With AM05, we obtain for Cr3Al (space group Pm-3n) a N(E) within ~0.2 eV of E_F of 0.681 states/eV per atom. With AM05, we obtain for Nb2Co (space group I4/mcm) a N(E) within ~0.2 eV of E_F of 0.897 states/eV per atom. Calculations on Y3SiC (space group Pm-3m) (on the lattice of Sc3SiC) with OFR2 yield a N(E) within ~0.2 eV of E_F of 0.310 states/eV per atom. With DFT (r2SCAN), we obtain for tetragonal Ga2CuCo (space group No. 119) a N(E) within ~0.2 eV of E_F of 0.341 states/eV per atom and an average band velocity magnitude at E_F of 5.226 10⁵ m/s. With optB88-vdW, we obtain for tetragonal SnGaMg6 (space group No. 123) a N(E) within ~0.2 eV of E_F of 0.437 states/eV per atom. Calculations on ZnLa2 (space group C2/c) (on the lattice of MgLa2) with optB88-vdW yield a N(E) within ~0.2 eV of E_F of 1.227 states/eV per atom. Calculations on tetragonal InZnTiHf (space group No. 99) ((001) plane strained biaxially by +2.4%, remaining dimensions unchanged) with r2SCAN+SOC yield a N(E) within ~0.2 eV of E_F of 0.978 states/eV per atom, an average band velocity magnitude at E_F of 2.495 10⁵ m/s, a strain-induced change in total energy of 14.93 meV atom⁻¹ and a ⟨σ_∥⟩ (tension positive) of 5.129 GPa. Calculations on V2Te (space group P4/nmm) (on the lattice of Ta2Te) with r2SCAN+rVV10 yield a N(E) within ~0.2 eV of E_F of 0.790 states/eV per atom. With rSCAN, we obtain for tetragonal AlPt2TiSr (space group No. 119) a N(E) within ~0.2 eV of E_F of 0.978 states/eV per atom. Calculations on trigonal Al2CuPt2 (space group No. 156) (same cell size and shape as Ni2CuAl2) with HSE12s yield a N(E) within ~0.2 eV of E_F of 0.336 states/eV per atom. Calculations on orthorhombic GePtO4 (space group No. 65) (same cell size and shape as SnPtO4) with DFT-PBEsol yield a N(E) within ~0.2 eV of E_F of 0.149 states/eV per atom. With DFT (r2SCAN), we obtain for ScV5 (space group Cmmm) (on the lattice of ScMo5) a N(E) within ~0.2 eV of E_F of 1.514 states/eV per atom. With rVV10, we obtain for rhombohedral GaSb3Se4Te2 (space group No. 160) (+1.6% equibiaxial strain in (0001)) a N(E) within ~0.2 eV of E_F of 0.129 states/eV per atom, a strain-induced change in total energy of 3.022 meV atom⁻¹ and a ⟨σ_∥⟩ (tension positive) of 1.063 GPa. With DFT-PBEsol, we obtain for tetragonal Mo2TaNb2 (space group No. 139) a N(E) within ~0.2 eV of E_F of 0.768 states/eV per atom, a G_H of 80.35 GPa, a Hill-averaged Young's modulus of 215.3 GPa, an elastic tensor component C11 of 369.8 GPa, an elastic tensor component C12 of 160.8 GPa and an elastic tensor component C13 of 155.6 GPa. Calculations on tetragonal W3Mo2V (space group No. 123) (same cell size and shape as VNb2W3) with hybrid DFT (HSE06) yield a N(E) within ~0.2 eV of E_F of 0.378 states/eV per atom. With hybrid DFT (HSE06), we obtain for tetragonal CuScY (space group No. 129) a N(E) within ~0.2 eV of E_F of 0.900 states/eV per atom. With WC, we obtain for tetragonal CuZn4Si (space group No. 123) a N(E) within ~0.2 eV of E_F of 0.262 states/eV per atom. With DFT (LDA), we obtain for tetragonal WHf4 (space group No. 87) a N(E) within ~0.2 eV of E_F of 1.240 states/eV per atom. Calculations on tetragonal Pd5CuAs (space group No. 123) with optB88-vdW yield a N(E) within ~0.2 eV of E_F of 0.534 states/eV per atom. Calculations on tetragonal Pt3Mo (space group No. 123) with hybrid DFT (HSE06) yield a N(E) within ~0.2 eV of E_F of 0.515 states/eV per atom and an average band velocity magnitude at E_F of 7.839 10⁵ m/s. Calculations on rhombohedral Ga3ScSe2Te4 (space group No. 160) with DFT (LDA) yield a N(E) within ~0.2 eV of E_F of 0.424 states/eV per atom. With r2SCAN+D4, we obtain for tetragonal BiTeO (space group No. 139) (same cell size and shape as BiSeO) a N(E) within ~0.2 eV of E_F of 0.072 states/eV per atom. With r2SCAN+SOC, we obtain for cubic AgSc2Mg (space group No. 225) (same cell size and shape as MgY2Ag) a N(E) within ~0.2 eV of E_F of 1.025 states/eV per atom and an average band velocity magnitude at E_F of 3.497 10⁵ m/s. Calculations on tetragonal NiWTa2 (space group No. 123) with HSEsol yield a N(E) within ~0.2 eV of E_F of 0.594 states/eV per atom and an average band velocity magnitude at E_F of 4.056 10⁵ m/s.